ωB97M-V/C-PCM//B3LYP-D4 gives the aqueous cleavage of the Si-O bond of SiF-O at a corner of the cube Si8O12, whose other corners bear H (a cluster model of SiO2) by water (3 further explicit waters, in pure water, an alternative to the lowest path found, associative path) (remark: this method missed its lab check) a Gibbs energy barrier at 25 °C (largest rise from the reactants or any minimum reached first) of 79.9 kJ/mol.
ωB97M-V/C-PCM//B3LYP-D4 gives the aqueous cleavage of the Si-O bond of SiF2-O in the ring SiF2O(SiH2O) (a cluster model of strained SiO2) by F⁻ (3 further explicit waters, etchant at 1 mol/L, associative path) (remark: this method missed its lab check; rough, as its top isn't a saddle) a Gibbs energy barrier at 25 °C (largest rise from the reactants or any minimum reached first) of 37.6 kJ/mol and a log10 of the Eyring rate per bond in s⁻¹ (25 °C, 1 mol/L of etchant) of 6.2.